Crystal & Space group & Case & Theory & Remark & Result \\
\hline
wurtzite AlN & P63mc & Ge on Al's site next to a vacancy of N, charge +1, spin 1/2, about Cs symmetry, nucleus: N with 4 Al at 1.86 to 1.92 Å, 4.36 Å from the atom with the most spin, mean of 2 alike & HSE06 & - & principal component of A(¹⁴N) with the smallest absolute value 7.61 MHz; intermediate-magnitude principal value of the ¹⁴N hyperfine tensor 7.67 MHz; largest-magnitude principal component of the nitrogen-14 hyperfine interaction 11.4 MHz; core-polarization contribution to the ¹⁴N isotropic hyperfine coupling constant -1.02 MHz \\
WC & P-6m2 & B trapped at a vacancy of W & r2SCAN+rVV10 on rescaled r2SCAN geometries & not checked against measurements & base-10 logarithm of the number of vacancies per host atom needed to bind half of the boron atoms at 100 °C -27.0; base-10 logarithm of the number of vacancies per host atom needed to bind half of the boron atoms at 400 °C -15.6; base-10 logarithm of the number of vacancies per host atom needed to bind half of the boron atoms at 800 °C -10.3 \\
bare (001) surface of monoclinic HfO2 & - & surface O atom (bonded to H and 2 Hf; 0.1 Å above the adsorbate-free surface's top heavy atom) beside reacted H2O2 (split into HO2 (on Hf) and H (on O)), areal coverage of 0.95 per square nanometer & r2SCAN on r2SCAN+rVV10 geometries & the surface is metastable, as it has a lower form; other products may be lower & Q_Bader of O (ground state) -1.30 e; Bader charge of O with the core hole (hole charge included) -0.79 e \\
amorphous In-Ga-Zn oxide (In:Ga:Zn = 5:1:6) & - & Zn atom (bonded to 4 O; 3.27 Å from the defect) at an O vacancy holding one H (charge +1; as H on metal; the missing O was bonded to 1 In and 2 Zn; nearest metals Zn at 1.9 Å, Zn at 2.0 Å, In at 2.3 Å, Zn at 2.8 Å and Zn at 3.1 Å) & r2SCAN & not checked against measurements; a learned potential made the glass; includes a lasting rearrangement of the glass; without the cell's charged background, about 0.2 eV higher per unit of positive charge; with the core hole its sign may differ & Zn 1s binding energy shift without final-state effects, relative to the Zn average in the defect-free film 0.01 eV; initial-state chemical shift of the Zn 1s XPS binding energy from the same atom's defect-free value 0.05 eV \\
amorphous In-Ga-Zn-O (In:Ga:Zn = 1:3:2) & - & O atom (bonded to 2 Ga and 1 Zn; 2.88 Å from the defect) at an O vacancy holding one H (charge -1; as H on metal; the missing O was bonded to 2 Ga and 1 Zn; nearest metals Ga at 1.6 Å, Zn at 1.7 Å, Ga at 1.9 Å, Ga at 2.9 Å and Zn at 3.4 Å) & LAK on r2SCAN geometries & such values missed their lab check; a learned potential made the glass; it may ionize in a larger cell; metals trap two of the electrons, and in HSE06 such forms are almost never as stable as charge +1 & oxygen-17 quadrupolar coupling C_Q 5.58 MHz \\
4H-SiC:Tl (P63mc, [Tl] = 3.0×10²¹ cm⁻³, 6.25% of Si sites) & - & periodic charge-neutral dopants, site bordering 4 C (h), lattice of the undoped crystal from r2SCAN, site point group 3m & r2SCAN & not checked against measurements; another form is close in energy, and other methods may prefer it & (c − c₀)/c₀ expected on cell optimisation 1.688 %; lattice strain perpendicular to the c axis upon cell relaxation 1.044 %; dopant lattice expansion coefficient β = (Δa/a)/N 4.16 Å3; calculated lattice-strain component of ΔE_g upon doping -0.030 eV \\
shorted Hf0.5Zr0.5O2 FeCAP (Pca21 phase, (001) orientation) with RuAl(110) on both sides & - & 8 cation planes thick, ordered alloy, CsCl-type RuAl strained to fit the film, abrupt single-domain model, polarization counted from cubic fluorite, with 1/2 H added for each outermost cation at its top interface, polarized toward the top interface, at the interface that the polarization points toward & r2SCAN+rVV10 & not checked against measurements & areal density of contacts between oxygen in the film and ruthenium in the electrode 6.3 per nm²; minimum distance between O in the film and Ru in the electrode 2.14 Å; average length of interfacial contacts between O atoms of the film and Ru atoms of the electrode 2.25 Å; areal density of contacts between zirconium in the film and ruthenium in the electrode 8.8 per nm²; minimum distance between Zr in the film and Ru in the electrode 2.71 Å; average length of interfacial contacts between Zr atoms of the film and Ru atoms of the electrode 3.16 Å \\
a-SnO2 & - & one triplet O2 molecule, at one cell's bottleneck, in a ring of 5 Sn and 5 O atoms, centred 1.66 Å from the nearest atom of the undisturbed glass, closest contact O to O 2.20 Å, at the transition state & r2SCAN+rVV10 & a learned potential made the glass; bonds of the glass change; the search can miss sites where the gas takes an electron or reacts; one of the path's saddles is unconfirmed, so the barrier may be too low & total Bader charge of the molecule -0.22 e; spin moment on the molecule normalized to the free-molecule value 0.89; molecular bond length 1.253 Å; maximum atomic displacement of the glass 1.80 Å; E_strain (glass) 2.65 eV; residual strain energy after gas removal 1.06 eV \\
reconstructed bare β-Si3N4(0001) & - & one impact of a neutral 35 eV Ar atom, θ = 0°, aim point 0.1 Å from the topmost Si, impact parameter 0.10 Å to an Si 0.6 Å below the top and 1.66 Å to an N at the top, T = 0 K & r2SCAN & not checked against measurements; one trajectory, not a mean & E(relaxed slab) + E(departed species at rest) − E(initial slab) − E(free projectile) 0.68 eV \\
Ge(100)-(2×1) with 0.5 ML OH and 0.5 ML H (one of each on every dimer, OH all on one side of the row) & - & band of the antisymmetric C-H stretch of CH3 bonded to N (the 2nd highest in wavenumber of 3 such; one mode per cell) at the reacting site after the step O-H* + Hf(NEtMe)4 → O-Hf(NEtMe)3* + HNEtMe, 1.3 nm² surface cell & rev-vdW-DF2 & not checked against measurements; the product may have lower forms & integrated IR absorption intensity per cell, polarised along the surface normal 0.0 km/mol \\
bare GaAs(110) & - & etch step (*AsH)(*Br)2GaBr → the surface without it + GaBr3(g) (GaBr3 leaving; once the site has reacted with 3 HBr), 1.35 nm² cell & r2SCAN+rVV10 & - & change in outward dipole moment per cell after the reaction step and removal of any gaseous product, relative to the surface before the step 0.33 e Å \\
amorphous Ga2O3 & - & Ga atom (bonded to 5 O; 3.03 Å from the defect) at interstitial H (charge -1; as a hydroxyl; nearest metals Ga at 2.4 Å, Ga at 2.6 Å, Ga at 3.0 Å, Ga at 3.4 Å and Ga at 3.4 Å) & HSE06 on r2SCAN geometries & such values missed their lab check; a learned potential made the glass; metals trap two of the electrons; includes a lasting rearrangement of the glass & ⁷¹Ga quadrupolar coupling constant C_Q -17.6 MHz \\
Si0.5Ge0.5(100)-(2×1), with one H on each dimer atom & - & etch step (*Ge)2(*SiH)GeH + I(g) → (*Ge)2(*SiH)Ge• + HI(g) (I• taking H), 1.22 nm² cell & HSE06-D3(BJ)//r2SCAN+rVV10 & this method missed its lab check on barriers; a barrierless path may exist; a lower path may exist; no saddle was found; one random arrangement of the alloy; semilocal DFT tends to lower or remove radicals' barriers & activation energy from the adsorbed state 0.44 eV \\
fluorine interstitial (F_i) in a-In-Ga-Zn-O with In:Ga:Zn = 3:1:1 & - & total charge -1, fluoride configuration, first shell of F: 3 In at 2.24, 2.34 and 2.47 Å & r2SCAN & a learned potential made the glass & highest defect-mode frequency in the harmonic, fixed-host approximation 314 cm-1; AIM charge q(F) of that atom -0.81 e \\
short-circuited Pt(001)/BaTiO3(001)/Pt(001) capacitor with a tetragonal P4mm film & - & 17 cation planes thick, ending in TiO2, fcc Pt strained to fit the film, abrupt single-domain model, with Nb in place of all the outermost cations at its top interface, polarized toward the top interface, reached by spontaneous reversal from the opposite polarity & LDA on r2SCAN+rVV10 geometries & the same calculation in HSE06 missed its lab check; a band edge may be pinned at the Fermi level & Schottky barrier for electrons Φ_Bn (P away from the contact) 0.28 eV; n-type Schottky barrier with polarisation pointing towards the interface 0.43 eV; hole Schottky barrier height with polarization pointing away from the interface 1.50 eV; hole barrier height for polarization directed toward the interface 1.36 eV \\
[TiO(OH)4]²⁻(aq) + C6H6O(aq) ⇌ [TiO(C6H5O)(OH)3]²⁻(aq) + H2O & - & ligand, in any protonation state: phenolate & r2SCAN-D4/SMD//B3LYP-D4 with no outer waters & not checked against measurements, and ωB97M-V/SMD's mean absolute error on binding constants is 9.3 log units & logarithm of the equilibrium constant (log_10 K) at 25 °C 3.3 \\
CH2CO* → CH2* + CO* step on MnP-type RhSi(011) (setting b < a < c) with Si termination and 15.2 Si atoms nm⁻² of precoverage & - & supercell area of 1.58 nm² & rev-vdW-DF2 & this method missed its lab check on clean surfaces' barriers; an adsorbed state may be short-lived; the surface itself rearranges & activation barrier for the back reaction starting from separately adsorbed products 1.68 eV \\
silicon & Fd-3m & ordered alloy formed by replacing 1 out of every 16 Si atoms with Se, neutral Si15Se supercell, space group R3m, uniaxial tension along [111], all other stress components relaxed & r2SCAN & the cell distorts with no load, and only one orientation of that was followed; a metastable form, as the cell has a lower one with no load; on a k-mesh that may miss the band edges & calculated bandgap between the highest occupied and lowest unoccupied states when strained 12.5% in tension (zero if the guest species contributes free carriers) 0.00 eV; calculated bandgap between the highest occupied and lowest unoccupied states when strained 15% in tension (zero if the guest species contributes free carriers) 0.00 eV; calculated bandgap between the highest occupied and lowest unoccupied states when strained 16.3% in tension (zero if the guest species contributes free carriers) 0.00 eV; calculated bandgap between the highest occupied and lowest unoccupied states when strained 17.5% in tension (zero if the guest species contributes free carriers) 0.00 eV; calculated bandgap between the highest occupied and lowest unoccupied states when strained 18.1% in tension (zero if the guest species contributes free carriers) 0.00 eV; calculated bandgap between the highest occupied and lowest unoccupied states when strained 18.8% in tension (zero if the guest species contributes free carriers) 0.00 eV \\
non-crystalline In-Zn oxide of metal composition In:Zn = 1:2 & - & O atom (bonded to 3 In and 1 Zn; to 3 In and 2 Zn without the defect; 2.13 Å from the defect) at interstitial H (charge -1; as a hydroxyl; nearest metals Zn at 2.4 Å, In at 2.5 Å, Zn at 2.6 Å, In at 2.7 Å and Zn at 2.7 Å) & r2SCAN & such values missed their lab check; a learned potential made the glass; it may ionize in a larger cell; metals trap two of the electrons, and in HSE06 such forms are almost never as stable as charge +1; the sign means little, as η is near 1 & oxygen-17 quadrupolar coupling C_Q 2.03 MHz; quadrupolar asymmetry parameter η_Q 0.98 \\
GaN(10-10), with one NH2 on each top Ga and one H on each top N & - & reaction NH2* + HCOOH → O2CH* + NH3 (surface group's replacement), 0.99 nm² cell & r2SCAN+rVV10 & not checked against measurements & adsorption energy E_ads of the reactant (negative = exothermic) -0.53 eV; E_rxn (non-interacting reactants to non-interacting products) -0.60 eV; reaction energy from separated reactants to separated products at the most favorable site found -0.78 eV; energy of reaction with all products still adsorbed, relative to the isolated reactants -1.05 eV; gaseous product desorption energy 0.46 eV \\
zinc-blende indium phosphide & - & complex of a substitutional magnesium impurity at the indium site and phosphorus on the indium site, charge 0, spin 1/2, about C1 symmetry, nucleus: P with 3 In at 2.56 to 2.57 Å and 1 P at 2.64 Å, with the most spin & HSE06 & the isotropic part lacks core polarization & eigenvalue of A(³¹P) closest to zero 680 MHz; intermediate-magnitude principal value of the ³¹P hyperfine tensor 681 MHz; ³¹P principal hyperfine coupling constant (largest in magnitude) 1012 MHz \\
a shorted capacitor of wurtzite Al0.67Sc0.33N (0001) on Mo(110) and under Ru(0001) & - & 8 cation planes thick, ordered alloy with zigzag chains of the rarer cation, bcc Mo and hcp Ru strained to fit the film, abrupt single-domain model & LDA on r2SCAN+rVV10 geometries & not checked against measurements & Φ_Bn(P↑) − Φ_Bn(P↓), averaged over both interfaces -0.09 eV \\
monoclinic ZrO2 & P21/c & N on O's site next to Y on Zr's site, charge +3, spin 1/2, on the O site with 3 Zr at a mean 2.09 Å, about C1 symmetry, nucleus: Zr with 7 O at 2.02 to 2.35 Å, 3.15 Å from the atom with the most spin & DD-PBE0 on HSE06 geometries & the isotropic part lacks core polarization & anisotropic component (A∥ − A_iso)/2 of the ⁹¹Zr hyperfine tensor -2.29 MHz \\
SiO2(101) surface (α-cristobalite) bearing 4.9 OH/nm² as single silanols & - & reaction O-Si(OEt)3* + O3 → O-Si(OEt)2(OCHMe-OOOH)* (oxidant's insertion; following O-H* + Si(OEt)4 → O-Si(OEt)3* + EtOH; the grafted Si is bonded to one O of the surface), 1.63 nm² supercell & transition-state theory on r2SCAN+rVV10 & not checked against measurements; one determinant describes ozone poorly & log10 k (s⁻¹) for barrier crossing from the adsorbed state, 300 °C 8.9; log10 k (s⁻¹) for barrier crossing from the adsorbed state, 400 °C 9.3 \\
a-SiBCN (8 at.% H, Si28B24N54C8H10 supercell) & - & reaction B-C + CH3OH → B-OCH3 + H-C of one molecule with one B-C bond, lowest obtained in a survey of bonds of the same type & PBE0-D3(BJ) on r2SCAN+rVV10 geometries & barely checked against measurements; the glass is a bond-switching model; this glass's gap and easiest reactions may be those of defects; probably about 0.2 eV too low, to judge by coupled cluster on molecules; the molecule may have easier ways to react & ΔE‡ (relative to the separated gas molecule and glass) 0.75 eV \\
a bilayer of WSSe (Se-W-S from the bottom) on WSSe (S-W-Se from the bottom) with its upper layer shifted 1/6 of the cell's long diagonal from AbA AbA stacking & - & at +2% biaxial strain, sites lettered from the bottom, anions in capitals, AbA BcB is at 1/3 & r2SCAN+rVV10 & not checked against measurements & energy relative to AbA BcB stacking 41.81 meV per unit cell; vertical distance between the nearest atomic planes of adjacent layers 3.639 Å; dipole potential step (upper vacuum relative to lower vacuum) -7.3 mV \\
amorphous In-Zn oxide (In:Zn = 1:1) & - & O atom (neighbours Zn at 1.90 Å (which has 4 O), Zn at 1.92 Å (3 O), In at 2.22 Å (5 O), Zn at 2.27 Å (5 O); 3.02 Å from the defect) at interstitial H (charge -1; as H on metal; nearest metals Zn at 1.6 Å, Zn at 1.6 Å, In at 2.9 Å, In at 2.9 Å and In at 3.2 Å) & HSE06 on r2SCAN geometries & such values missed their lab check; a learned potential made the glass; usually not the lowest form at this charge; includes a lasting rearrangement of the glass & oxygen-17 quadrupolar coupling C_Q 2.40 MHz; quadrupolar asymmetry parameter η_Q 0.58 \\
aqueous Ga-O scission with H2O2 as the etching species (no O-O cleavage, GaF2(H2O)-OGa(OH)2(H2O) cluster for Ga2O3) & - & 3 additional explicit H₂O, etchant at 1 mol L⁻¹, path starting with binding of the new group at the metal center & LC-ωPBE-D3(BJ)/SMD//B3LYP-D4 & this method missed its lab check; includes the metal's uptake of water; the metal may hold too few waters; forms with a further bridge, which can be much lower, were left out & reactant-complex free energy at 25 °C, referenced to the free reactants -20.1 kJ mol⁻¹; Gibbs free energy of the first transition state (Ga-O bond formation and H transfer) relative to the separated reactants at 25 °C 17.3 kJ mol⁻¹; ΔG of the intermediate vs. separated reactants (bond intact, new ligand other than H2O on the metal, 25 °C) -6.4 kJ mol⁻¹; Gibbs energy at 25 °C of the second transition state, where the gallium–oxygen bond breaks, referenced to infinitely separated reactants 27.2 kJ mol⁻¹; free energy of the product complex with respect to the isolated reactants at 25 °C 6.6 kJ mol⁻¹ \\
tetragonal strontium titanate & I4/mcm & substitutional rhenium impurity at the titanium site, net magnetization 2 μB (q = +1), 3 μB (q = 0) & HISS & depends on the cell's size; may include a distortion of the host itself; such values missed their lab check & vertical emission energy for radiative electron capture at charge state +1 0.20 eV; Franck-Condon photoionization energy for electron release from charge 0 2.27 eV; vertical emission energy for radiative hole capture at charge state 0 1.78 eV; vertical optical transition energy for hole ionization at q = +1 3.86 eV \\
hydroxylated anatase TiO2(001) at a terminal OH coverage of 4.7 nm⁻² & - & surface O atom (bonded to Ti, and to Zr of the adsorbate; level with the adsorbate-free surface's top heavy atom) beside reacted Zr(NMe2)4 (turned into C8H26N4Zr (with H2 from the slab, on O)), areal coverage of 0.78 per square nanometer & HSE06 ΔSCF on r2SCAN+rVV10 geometries & its lab check passed, but had no case like this; the real surface's full reconstruction is left out; other products may be lower & binding energy E_b of the oxygen 1s level with respect to the vacuum level of the surface without adsorbates (calibrated to one measured line) 535.38 eV; ΔE_B(O 1s) relative to the substrate line -0.38 eV \\
zirconium nitride & Fm-3m & vacancy-mediated migration of beryllium, substituting for Zr, as a complex with a vacant Zr site & optB86b-vdW on r2SCAN geometries & the same calculation in r2SCAN missed its lab check & activation energy of diffusion at a fixed vacancy concentration 2.96 eV \\
Bi/Sc co-doped SrTiO3 perovskite (4 Bi replacing Sr and 4 Sc replacing Ti per 8 f.u.) & - & single quasirandom atomic arrangement, relaxed to σ_ij = 0 & HSE06 on r2SCAN+rVV10 geometries & not checked against measurements & energy of formation from the perovskites, 0.5 SrTiO3 + 0.5 BiScO3 87.4 meV per formula unit \\